Simulation summary

| Formula | Symmetry | System | Functional | Result |
|---|---|---|---|---|
| WSnO5 | Pm | - | HSE06 hybrid DFT | calculated electronic band gap 1.79 eV |
| V2PbBaSe6 | P-6m2 | pressurized to 6 GPa | PW91 | net magnetic moment μ 0.10 μ_B/atom |